DFT results

NdMo6S8 [R-3] by r2SCAN meta-GGA => unscreened Drude plasma energy 1.43 eV, smallest eigenvalue of the unscreened plasma frequency tensor 1.02 eV, lowest plasmon energy ħω_pl 20.43 eV, fraction of incident sunlight absorbed by an opaque specimen 61 %, light transmittance τ<sub>v</sub> of a 10 nm layer 27 %, width of the energy range where the principal components of Re ε differ in sign 0.00 eV
Rb<sub>2</sub>Au<sub>3</sub> [Immm, orthorhombic] by r2SCAN meta-GGA => D(E<sub>F</sub>) with spin-orbit interaction 0.20 per eV per atom
Sr4TiMo3O12 [P2/m] by r²SCAN+U => average net Bader charge per Sr atom 1.63 e, average net Bader charge per Ti atom 2.36 e, average net Bader charge per Mo atom 2.34 e, average net Bader charge per O atom -1.33 e
columbite CoNb<sub>2</sub>O<sub>6</sub> by r²SCAN+U shifted to the HSE06 gap => refractive index n (λ → ∞) 2.28, electronic part of the relative permittivity (ε<sub>el</sub>) 5.22, refractive index at a wavelength of 589 nm 2.37, birefringence Δn at long wavelengths 0.100, Δn(589 nm) 0.110, Abbe number (ν<sub>d</sub>) 21
TiTa<sub>2</sub>Si<sub>6</sub> [C222, orthorhombic] by r2SCAN meta-GGA => partial DOS of Ti 3d states at E<sub>F</sub> per eV and Ti atom 0.46, partial DOS of Ta 5d states at E<sub>F</sub> per eV and Ta atom 0.40, partial DOS of Si 3p states at E<sub>F</sub> per eV and Si atom 0.072
KCaBeCl<sub>5</sub> [C2/c, monoclinic] by r²SCAN+rVV10 => VB1–VB2 splitting 0.00 eV
Y12Fe6In [Im-3] by r2SCAN meta-GGA => average net Bader charge per Y atom 1.17 e, average net Bader charge per Fe atom -1.80 e, average net Bader charge per In atom -2.52 e
Cs<sub>2</sub>MoCl<sub>6</sub> [Fm-3m, cubic] by r²SCAN+U+rVV10 => C11 19.1 GPa, C12 14.6 GPa, C44 11.0 GPa